According to SOGGA, BaLaLuO₂ (space group No. 59) (periodic 2/2 multilayer) has a density of states within about 0.4 eV of the Fermi level of 0.829 states/eV per atom.
At the LAK level, WNi₃ (space group No. 123) shows a density of states within about 0.4 eV of the Fermi level of 1.389 states/eV per atom.
According to TM, Y₂Ni₂Au (space group No. 65) has a density of states within about 0.4 eV of the Fermi level of 0.757 states/eV per atom.
According to DFT (PBEsol), V₄InGaC₂ (space group No. 187) (periodic 1/1 multilayer) has a density of states within about 0.4 eV of the Fermi level of 0.608 states/eV per atom.
According to DFT-LDA, SnSb (space group Pmna) (2 + 2 superlattice) has a density of states within about 0.4 eV of the Fermi level of 0.461 states/eV per atom.
According to r2SCAN meta-GGA, orthorhombic copper germanium selenide has a density of states within about 0.4 eV of the Fermi level of 0.172 states/eV per atom.
According to DFT (PBEsol), Gd₃InO (space group No. 221) has a density of states within about 0.4 eV of the Fermi level of 1.681 states/eV per atom, a spin polarisation near the Fermi level of -65.88 % and a largest spin moment on one atom of 6.792 μB.
According to HSE06 hybrid DFT, Ti₆SnPb (space group No. 210) (periodic 2/2 multilayer) has a density of states within about 0.4 eV of the Fermi level of 0.895 states/eV per atom.
According to r2SCAN meta-GGA, Nb₂MoRu₄Ag (space group No. 123) has a density of states within about 0.4 eV of the Fermi level of 0.768 states/eV per atom.
At the r2SCAN meta-GGA level, Ti₂TaWMo₂Co₂ (space group No. 25) (periodic 2/2 multilayer) shows a density of states within about 0.4 eV of the Fermi level of 0.787 states/eV per atom, a spin polarisation near the Fermi level of 23.33 % and a largest spin moment on one atom of 1.622 μB.
According to WC, Ni₂Ga₂Al (space group No. 164) has a density of states within about 0.4 eV of the Fermi level of 0.280 states/eV per atom.
According to r2SCAN meta-GGA, Zr₂Ti₂IrCu (space group No. 25) (periodic 2/2 multilayer) has a density of states within about 0.4 eV of the Fermi level of 0.751 states/eV per atom.